Formula  Symmetry  Theory  Remark  net spin moment [μ_B/atom]
Mg$_6$SiO$_8$  #225  HSE  -  0.00
Ba$_5$TlI$_4$  #87  r²SCAN  -  0.00
ZrFe6Ge6  P6/mmm  r²SCAN  -  0.00
Pd2InTe  P-6m2  GGA-PBEsol  -  0.00
Sr2MgSb2  Cmc21  HSEsol  -  0.00
AlPd$_2$  #62  r²SCAN  -  0.00
ZnMg$_4$O$_5$  #12  vdW-DF3-opt2  -  0.00
Re$_2$Cs$_2$S$_5$  #167  r2SCAN+rVV10  -  0.00
HfCuRbTe$_3$  #11  HSE  -  0.00
ZnBaO$_2$  #152  PBE0  -  0.00
Bi$_2$Sn$_2$Mg  #36  r²SCAN  -  0.00
GaRhLi$_2$  #216  r²SCAN  -  0.00
Ag2WO4  Pnnm  HSE  -  0.00
Sn$_2$Te$_3$  #62  HSEsol  -  0.00
BaLaFeO4  I4mm  HSE  -  0.00
Na2CdTeS  P3m1  r²SCAN  -  0.00
SiS$_2$  #43  HSE06+D3  -  0.00
Zn$_2$GeO$_4$  #62  r²SCAN  -  0.00
In$_7$Cu$_{10}$  #12  r²SCAN  -  0.00
InSiS$_3$  #148  r2SCAN+rVV10  -  0.00
MnIn2F6  Imma  HSE06+D3  -  0.00
BaSr2O  Fd-3m  r²SCAN  -  0.00
W$_3$BaO$_{10}$  #14  r2SCANh  -  0.00
Nb$_4$Bi$_2$CaNa$_2$O$_{15}$  #36  r²SCAN  -  0.00
LiSO$_3$F  #12  r2SCAN+rVV10  -  0.00
Pb$_4$Rb$_2$O$_7$  #2  HSE  -  0.00
Sc4CoAl  F-43m  r²SCAN  the magnetic order is undecided  0.05
Al$_2$Ni$_6$Ho$_3$  #229  r²SCAN  4f moments left out  0.00
PdMg$_4$Ba  #51  r²SCAN  -  0.00
Cd$_2$AsI  #122  r2SCAN+rVV10  -  0.00
Hf$_5$Ge$_3$  #193  GGA-PBEsol  -  0.00
GaTe  #160  vdW-DF3-opt2  -  0.00